Calculated properties

With r2SCAN ΔSCF on r2SCAN+rVV10 geometries, we obtain for a Mo atom (bonded to 2 O and 2 Cl, and to 2 Cu of the surface) of intact adsorbed MoO2Cl2 on adsorbate-free Cu (111) facet (coverage 1.14 per nm²) (remark: not checked against measurements; partly dissociated, with a bond stretched by over 18%; at best metastable, as a reacted form is lower; less sure for a transition metal in a compound) a core-level Mo 3d5/2 binding-energy shift (relative to Mo bonded to 2 O and 2 Cl in gaseous MoO2Cl2, after adding the adsorbate-free surface's work function) of -5.19 eV, an initial-state part of the Mo 3d5/2 shift (relative to Mo bonded to 2 O and 2 Cl in gaseous MoO2Cl2, after adding the adsorbate-free surface's work function) of -1.23 eV and a final-state (screening) part of the Mo 3d5/2 shift (relative to Mo bonded to 2 O and 2 Cl in gaseous MoO2Cl2, after adding the adsorbate-free surface's work function) of -3.96 eV.
Calculations on CH2CH* → CH2* + CH* on Mo(321) with harmonic transition-state theory on RPBE//rev-vdW-DF2 (remark: the barrier may be too low, as DFT didn't follow the whole path) yield a log10 of the forward rate constant in s⁻¹ (200 °C) of 5.6, a log10 of the forward rate constant in s⁻¹ (300 °C) of 7.0, a log10 of the forward rate constant in s⁻¹ (400 °C) of 8.0 and a log10 of the backward rate constant in s⁻¹ (300 °C, per site at unit coverages) of 3.5.
Calculations on the reaction Mo(CO)5* + H2 → Mo(CO)5(H2) (which leaves the surface) on hydroxylated monoclinic ZrO2(-111), with 4.5 bridging OH per nm², carrying the product of Mo(CO)6 → Mo(CO)5* + CO (1.33 nm² cell, gas at 10 Pa) with transition-state theory on optB88-vdW//r2SCAN+rVV10 (remark: not checked against measurements) yield a Arrhenius activation energy of the reaction from the adsorbed state (250 °C) of 0.98 eV, a log10 of the rate constant of the reaction from the adsorbed state in s⁻¹ (250 °C) of 3.1, a log10 of the reverse rate constant in s⁻¹ (250 °C) of 10.5, a Arrhenius activation energy of desorption of the gaseous product (250 °C) of 0.62 eV, a log10 of the rate constant of desorption of the gaseous product in s⁻¹ (250 °C) of 12.2 and a log10 of the reaction probability per collision (250 °C) of -10.1.
Calculations on the etch step Cl2(g) → Cl (near the surface, with no covalent bond to it) + Cl (on a further Si), with none of the surface's bonds parted (the first reaction of Cl2 near the Si-Ge back bond of (*Ge)SiCl3; once the site has reacted with 2 Cl2; Ge in place of three of the site's Si neighbours) on silicon (100)-(2×1) with a single chlorine on each dimer atom (1.18 nm² cell) with r2SCAN+rVV10 (remark: not checked against measurements; includes the strain of a crowded layer; the product is barely a minimum) yield a reaction energy (from the separated reactants to the product) of 1.02 eV.
Calculations on P_O in HfZrO4 (#4) (an ordered alloy, on the 2a site with 2 Zr + 1 Hf + 1 O neighbours at a mean 2.21 Å) with DD-RSH-CAM (remark: this method missed its lab check) yield a transition level above valence band (+3/+1) of 3.54 eV, a transition level below conduction band (+3/+1) of 3.20 eV, a transition level above valence band (+1/-1) of 3.97 eV and a transition level below conduction band (+1/-1) of 2.77 eV.
Calculations on an O atom (bonded to 1 In and 2 Ga; 3.25 Å from the defect) at an O vacancy holding one H (charge -1; as H on metal; the missing O was bonded to 2 In and 1 Ga; nearest metals In at 1.6 Å, In at 2.0 Å, In at 2.9 Å, In at 3.5 Å and Ga at 3.5 Å) in a-InGaZnO4 at a low density of 5.24 g/cm³ with HSE06 on r2SCAN geometries (remark: such values missed their lab check; a learned potential made the glass; metals trap two of the electrons, and in HSE06 such forms are almost never as stable as charge +1) yield a quadrupole coupling C_Q of ¹⁷O of 5.54 MHz.
With rev-vdW-DF2, we obtain for CH3CHO(ads) → CH3CO(ads) + H(ads) on the Ru(10-15) surface a C-H distance in the transition state (breaking bond) of 1.53 Å, a magnitude of the transition state's imaginary frequency (rigid slab) of 550 cm-1, a net Bader charge on the adsorbate in the transition state of -0.40 e and a zero-point correction to the forward barrier of -0.10 eV.
Calculations on the reaction O-H* + Zr(NMe2)4 → O-Zr(NMe2)3* + HNMe2 (Zr(NMe2)4 = tetrakis(dimethylamido)zirconium) at a full inhibitor layer of bis(dimethylamino)dimethylsilane (bound by SiMe2(NMe2)2 + H* → SiC4H12N* + C2H7N; 2.1 per nm²) on amorphous SiO2 with 4.1 OH per nm² (1.45 nm² cell) with r2SCAN+rVV10 (remark: not checked against measurements; one patch of a glass that a learned potential made; the slab has a lower form) yield a transition-state energy (relative to the separated reactants) of -0.25 eV, an activation barrier (from the adsorbed state) of 0.48 eV, a reaction energy (from the separated reactants to the adsorbed products) of -1.33 eV and a reaction energy (from the separated reactants to the separated products) of -0.80 eV.
Calculations on interstitial H in amorphous In-Ga-Zn oxide (In:Ga:Zn = 1:1:2) (charge +1, as a hydroxyl whose O is bonded to Ga at 1.97 Å, Zn at 2.10 Å, Zn at 2.21 Å, with the next O 2.25 Å from H) with r2SCAN meta-GGA (remark: a learned potential made the glass; this method's wavenumbers just missed their lab check) yield a harmonic O-H stretch wavenumber of 3670 cm-1, a O-H bond length of 0.971 Å and a Bader charge of H of 0.56 e.
Calculations on zinc blende GaN co-doped with 4.17% Mg and 4.17% Zr on the cation sites (stress-free, one quasi-random Ga44Mg2Zr2N48 cell) with HSE06 on r2SCAN+rVV10 geometries (remark: not checked against measurements) yield a highest filled level relative to the wurtzite phase's (aligned at the anions) of 0.23 eV and a lowest empty level relative to the wurtzite phase's (aligned at the anions) of -0.20 eV.
Calculations on the gas-phase reaction AlH2(MeCp) → AlH + MeCpH (MeCpH: 1-methylcyclopentadiene) with rev-vdW-DF2//PBE0-D3(BJ) (remark: the same calculation in ωB97M-V missed its lab check on main-group barriers; the saddle lies below the separated products; a bond opens before this saddle, over an unknown barrier) yield an activation enthalpy at 298 K (one step) of 184.7 kJ/mol.
With LAK on r2SCAN+rVV10 geometries, we obtain for 2H-WS2 (P63/mmc) with Br on 6.25% of the S sites (2.3×10²¹ cm⁻³) (bulk layered crystal, periodic array of neutral dopants, at the undoped r2SCAN+rVV10 lattice, no spin-orbit coupling) (remark: the same calculation in HSE06 missed its lab check) a calculated change in the band gap (undoped host with as many electrons in jellium) of -0.001 eV.
Calculations on zinc blende GaN with B on 8.33% of the cation sites (stress-free, one quasi-random Ga44B4N48 cell) with HSE06 on r2SCAN+rVV10 geometries (remark: not checked against measurements) yield a highest filled level relative to the wurtzite phase's (aligned at the anions) of 0.01 eV and a lowest empty level relative to the wurtzite phase's (aligned at the anions) of -0.17 eV.
With r2SCAN+rVV10, we obtain for tetragonal (P42/nmc) HfO2 with Y on 6.25% of the cation sites and Ta on 6.25% of the cation sites (stress-free, one quasi-random Hf28Y2Ta2O64 cell) (remark: the tetragonal cell is distorted, and is tetragonal only on average) an effective coordination number of Y of 7.7, a mean bond length of Y of 2.309 Å, an effective coordination number of Hf of 6.6, a mean bond length of Hf of 2.134 Å, an effective coordination number of Ta of 5.3 and a mean bond length of Ta of 1.974 Å.
Calculations on a regular Si-O bond near the interface of monoclinic HfO2(001) on amorphous SiO2 (0.6 Å into the amorphous SiO2 from interface 1, total charge 0, reaction: Si-O + H2 → Si-H + H-O) with RPBE (remark: one path at one site in one model; the bonds that change differ from those named; may include a change elsewhere in the stack; not checked against measurements) yield an energy of the initial state relative to the neutral site alone and H2 in the gas of 0.14 eV and an energy of the final state relative to the neutral site alone and H2 in the gas of 1.63 eV.
Calculations on one H atom captured by the Si monovacancy in Ni3Si (#221) (H next to 3 Ni) with r2SCAN meta-GGA (remark: rough, from a coarse k-mesh) yield a relaxation volume of -1.7 Å³.
With PBEsol on HSE06 geometries, we obtain for Ni_i in monoclinic HfO2 (#14) (charge +1, spin 1/2, about Ci symmetry, nucleus: Hf with 7 O at 2.03 to 2.28 Å, 4.72 Å from the atom with the most spin, mean of 2 alike) a net spin on the atom (in its Voronoi cell) of -0.001 electrons.
Calculations on an In atom (neighbours O at 2.13, 2.14, 2.17, 2.27 and 2.34 Å; H at 1.85 Å; nearest metal In at 3.15 Å; 1.84 Å from the defect) at interstitial H (charge -1; as H on metal; nearest metals In at 1.8 Å, In at 1.9 Å, Zn at 3.1 Å, In at 3.3 Å and Ga at 3.3 Å) in amorphous 4:1:1 indium-gallium-zinc oxide with HSE06 on r2SCAN geometries (remark: such values missed their lab check, which had only other elements; a learned potential made the glass; usually not the lowest form at this charge) yield a quadrupole coupling C_Q of ¹¹⁵In of 305 MHz and a field-gradient asymmetry η of 0.15.
With r2SCAN meta-GGA, we obtain for O on N's site next to P on Si's site in β-Si3N4 (P63/m) (charge -2, on the N site with 3 Si at 1.73 Å, atom: O with 2 Si at 1.63 Å, part of the defect) a Bader charge of O (ground state) of -1.63 e.
Calculations on the O–Cl pair (neutral atoms, isolated) (lowest electronic state found, positive if the Cl end is positive) with scalar-relativistic r2SCAN yield a dipole moment (1.4 Å apart) of 1.17 D.
With LAK on r2SCAN geometries, we obtain for an O atom (bonded to 3 In and 1 Ga; 2.93 Å from the defect) at an O vacancy holding one H (charge +1; as H on metal; the missing O was bonded to 2 In and 1 Ga; nearest metals Ga at 1.6 Å, In at 2.1 Å, In at 2.9 Å, In at 3.1 Å and Ga at 3.2 Å) in amorphous 4:2:3 indium-gallium-zinc oxide (remark: such values missed their lab check; a learned potential made the glass) a quadrupole coupling C_Q of ¹⁷O of -2.72 MHz.
With r2SCAN meta-GGA, we obtain for V replacing Zr at the I2 fault, (0001) plane, in Zr (#194) (remark: this method missed its lab check) a change in the fault energy per 1% of sites (estimated for a dilute random solution) of -8.9 mJ/m².
With PBE0-D3(BJ)//ωB97X-D3(BJ), we obtain for the reactant complex (RC) of the silylation NiCl2(g) + SiH4(g) → Ni(SiH3)Cl(g) + HCl(g) (triplet) (remark: not checked against measurements) an enthalpy at 298 K relative to the separated reactants of -30.1 kJ/mol.
Calculations on the aqueous conversion of [Zn(C2H3N3)(H2O)5]²⁺ (octahedral, singlet, ligand bound by 1 ring N, protonated at ring N) to [Zn(C2H3N3)(H2O)4]²⁺ (trigonal bipyramidal, singlet, ligand bound by 1 ring N, protonated at ring N) (balanced by liquid water; ligand, in any protonation state: 1,2,3-triazole) with ωB97M-V/SMD//B3LYP-D4 with no outer waters (remark: not checked against measurements) yield a standard Gibbs energy change at 25 °C of 9.4 kJ/mol.